DFT results

r2SCAN+rVV10 gives K2Na2InAl3Bi4Sb12 (Pm) a magnetization M of 0.00 μ_B/atom.
Meep, on r2SCAN+rVV10 with the gap of HSE06 predicts that Mn4Si7 (P-4c2) has a WGP ER (λ = 365 nm) of 26.5 dB and a wire grid polarizer transmission (365 nm) of 65 %.
r2SCAN+rVV10 predicts that HfTaONSe2 (P21) has a calculated band gap of 1.81 eV.
r2SCAN gives Si2BP (I-42d) an average volume per atom of 15.2 A^3/atom.
r2SCAN+rVV10 predicts that a (111) slab of LiMgAgSi (F-43m) has a surface energy per unit area of 0.74 J m-2.
r2SCANh predicts that BaLa2ZnTe5 (I4/mcm) has a ΔHf of -1.67 eV/atom.
r2SCAN+rVV10 predicts that RaTiS3 (P63/mmc) has a bulk modulus of 51 GPa.
vdW-DF-cx gives ScSbTe3 (R3m) a calculated band gap of 0.29 eV.
r2SCAN+rVV10 predicts that LiTlGaSbO6 (R3) has a magnetization M of 0.00 μ_B/atom.
phonons alone in r2SCAN, at 300 K predicts that Na5Ca2N (R-3m) has a conduction-electron mean free path at room temperature calculated with r2SCAN plus any correction for spin-orbit interaction of 34.1 nm and a ρph(300 K) from r2SCAN with any SOC correction of 5.15 μΩ cm.
r2SCAN+rVV10 with the gap of HSE06, with independent particles gives ordered In0.8Ga0.2N (Pna21) a 193 nm k value of the film of 1.22 and an optical constant n of the film at a wavelength of 193 nm of 2.27.
r2SCAN predicts that a (111) slab of GdAlNb2O6 (C2/m) has a surface energy per unit area of 1.80 J m-2.